Computed values

## tetragonal La3Hg2 [#139]
DFT (r2SCAN) results
μ_0M_s: 0.12 T
spin polarization of the density of states at the Fermi level: 9 %

## rhombohedral Ca3Ni6PdPt2 [#166]
DFT (r2SCAN) results
μ_0M_s: 0.19 T
spin polarization of the density of states at the Fermi level: -50 %

## orthorhombic Gd2Ti3Ge4 [#62]
DFT (r2SCAN) results
μ_0M_s: 1.13 T
spin polarization of the density of states at the Fermi level: -9 %

## orthorhombic La2Mg4FePt [#38]
DFT (r2SCAN) results
μ_0M_s: 0.13 T
spin polarization of the density of states at the Fermi level: -5 %

## cubic Ni4CoPdSe8 [#216]
DFT (r2SCAN) results
μ_0M_s: 0.012 T
spin polarization of the density of states at the Fermi level: -48 %

## cubic Li4MnI6F [#216]
r²SCAN+U+rVV10 results
μ_0M_s: 0.12 T
spin polarization of the density of states at the Fermi level: 98 %

## orthorhombic TlAcMn2O6 [#44]
r²SCAN+U results
μ_0M_s: 0.74 T
spin polarization of the density of states at the Fermi level: 38 %

## tetragonal Li2CaPuF8 [#82]
DFT (r2SCAN) results
μ_0M_s: 0.32 T

## RbBa2VF8 [P2/m]
r²SCAN+U results
μ_0M_s: 0.11 T

## monoclinic Ac2MnInO6 [#12]
r²SCAN+U results
μ_0M_s: 0.34 T

## trigonal ZrW3Fe8 [#156]
DFT (r2SCAN) results
μ_0M_s: 1.43 T
spin polarization of the density of states at the Fermi level: 39 %

## orthorhombic Y3AlSi2 [#62]
DFT (r2SCAN) results
μ_0M_s: 0.040 T
spin polarization of the density of states at the Fermi level: 16 %